Simulation summary

When MoO3 (orthorhombic MoO3 type, Pnma) is measured, the formation enthalpy is -180.3 kcal/mol (298 K). r2SCAN gives MoO3 [P2/c] a formation energy of -2.07 eV/atom.
r2SCAN predicts that MgZr3C2N2 [R-3m] has a formation energy of -1.26 eV/atom.
Measurements on C (graphite, P63/mmc) find a mean surface energy of 0.11 J/m² (powder). r2SCAN+rVV10 gives the C (011) surface [Immm] a surface energy of 0.10 J/m2.
r2SCAN+U predicts that ordered ErW0.125Mo0.875O3 [P1] has a volume of 12.1 Å³/atom.
r2SCAN predicts that KTi2O4 [Pmmn] has a bulk modulus of 83 GPa.
r2SCAN+rVV10 predicts that ordered Cs0.5Na0.5Se [Pmc2_1] has a net magnetic moment of 0.00 μB/atom.
r2SCAN+rVV10 predicts that Ag2MgI4 [I-4] has a bulk modulus of 19 GPa.
r2SCAN gives RhPtGe4 [P4/mmm] a density of 9.32 g/cm³, an energy above competing phases of 84 meV/atom, a cohesive energy of 4.74 eV/atom and a states at Fermi level of 0.23 per eV per atom.
HSE06 gives ordered PbHf0.25Ti0.75O4 [P2/c] a calculated least direct gap of 2.33 eV and a calculated band gap with spin-orbit coupling of 2.33 eV.
r2SCAN predicts that Ho2ScRu2Si3 [C2/m] has a volume of 18.1 Å³/atom.
r2SCAN+rVV10 predicts that NaTaTe2 [P63/mmc] has a density of 7.68 g/cm³ and a cohesive energy of 4.25 eV/atom.
r2SCAN+rVV10, against HSE06's band edges gives H at an interstitial site (H_i) in ordered Hg0.5Zn0.5SiAs2 [I-4] a defect's donor level, below the conduction-band bottom of 0.67 eV, a defect's acceptor level, above the valence-band top of 0.84 eV, a defect's deepest level, from the nearer band edge of 0.67 eV and a formation energy of interstitial H⁺ at the valence-band top of 0.97 eV.
r2SCAN gives AgHF2 [Amm2] a net magnetic moment of 0.00 μB/atom.
r2SCAN gives GdZr6MoO16 [C2] (remark: the magnetic order is undecided) a net magnetic moment of 0.33 μB/atom.
r2SCAN predicts that the α-ThSi2-type LaSi2 (103) surface [I4_1/amd] has a surface energy of 0.84 J/m2.
r2SCAN+rVV10 gives AgNb3VS8 [R3m] a volume of 18.6 Å³/atom.